First-principles data

| formula | symmetry | case | functional | remark | activation energy for Rh-vacancy-mediated diffusion at equilibrium under Rh-rich conditions, referenced to the most stable site [eV] | activation energy for Rh-vacancy-mediated diffusion at equilibrium under Al-rich conditions, referenced to the most stable site [eV] |
|---|---|---|---|---|---|---|
| cubic RhAl (rhodium aluminide) | Pm-3m | solute Ga atoms, rich limits set by the pure elements or spontaneous vacancies, ignoring other compounds | optB86b-vdW on r2SCAN geometries | the same calculation in r2SCAN missed its lab check; this route is in doubt | 9.04 | 3.84 |